HSE06 run on monoclinic HfO2 (P21/c), La on Hf's site next to interstitial F (remark: F_i can rearrange into a lower defect) finished: binding energy (positive if they attract) (Fermi level at mid-gap) = 0.54 eV, binding energy (positive if they attract) (Fermi level at the conduction band's bottom) = 0.54 eV
PBE0 run on alpha-Al2O3 (R-3c), La on Al's site next to La on Al's site finished: binding energy (positive if they attract) (La_Al(+1) + La_Al(+1) → La_Al–La_Al(+2)) = 0.26 eV, binding energy (positive if they attract) (La_Al(0) + La_Al(+1) → La_Al–La_Al(+1)) = 0.51 eV, binding energy (positive if they attract) (La_Al(0) + La_Al(0) → La_Al–La_Al(0)) = 0.22 eV
PBE0 run on monoclinic ZrO₂, Y–Y defect pair (Y_Zr–Y_Zr) finished: binding energy (positive if they attract) (Y_Zr(0) + Y_Zr(0) → Y_Zr–Y_Zr(0)) = 1.16 eV, binding energy (positive if they attract) (Y_Zr(-1) + Y_Zr(-1) → Y_Zr–Y_Zr(-2)) = -0.15 eV
HSE06 run on Hf1 O4 Si1 (I4₁/amd), Al–F defect pair (Al_Si–F_O) finished: binding energy (positive if they attract) (Fermi level at the valence band's top) = 0.48 eV, binding energy (positive if they attract) (Fermi level at mid-gap) = 1.12 eV, binding energy (positive if they attract) (between neutral defects) = 6.70 eV